With r2SCAN+rVV10, we obtain for NaCuMo2N4 (R-3m) (remark: the magnetic order is undecided) a net magnetic moment μ of 0.0 μB/atom. Calculations on In2TeS4 (I4/m) with r2SCAN+rVV10 yield a bulk modulus of 27 GPa. Calculations on ZrMnCo4Ga2 (R-3m) with PBEsol yield an e-ph-limited resistivity at room temperature, minimised over current direction of 33.37 μΩ cm. With HSE06, we obtain for cubic perovskite BaSiO3 (Pm-3m) a calculated Eg^dir of 3.16 eV.